DFT results

Crystal & Theory & Remark & φ$_{Bn}$ [eV] & φ$_{Bp}$ [eV] \\
\hline
NbSe$_2$ (0001) (P6$_3$/mmc) contact on BN (0001) (P6$_3$/mmc) & r2SCAN+rVV10 with HSE06 band edges & this method failed a lab check: a barrier's change between two metals on one substrate & 4.41 & 1.10 \\
HfTe$_2$ (0001) (P$\bar{3}$m1) contact on Ba$_5$Ta$_4$O$_{15}$ (0001) (P$\bar{3}$m1) & r2SCAN+rVV10 with HSE06 band edges & this method failed a lab check: a barrier's change between two metals on one substrate & 2.87 & 1.48 \\
Be (10$\bar{1}$0) (P6$_3$/mmc) contact on CuBS$_2$ (110) (I$\bar{4}$2d) & r2SCAN+rVV10 with HSE06 band edges & this method failed a lab check: a barrier's change between two metals on one substrate & 1.08 & 1.65 \\
W$_2$C (010) (Pbcn) contact on MgSb$_2$O$_6$ (101) (P4$_2$/mnm) & r2SCAN+rVV10 with HSE06 band edges & this method failed a lab check: a barrier's change between two metals on one substrate & -0.132 & 3.40 \\